Calculated properties

Within r2SCAN+D3(BJ), indium incorporated on the aluminum sublattice (InAl) in Cr3Si-type Mo3Al (1-in-8 replacement) is found to have a ΔE_sub of 1.64 eV.
Hf substituting for La (3-fold site) in La5Ru2Zn (space group Fmmm) (1 in 20) was studied in GGA-PBEsol, where its ΔE_sub equals 0.54 eV.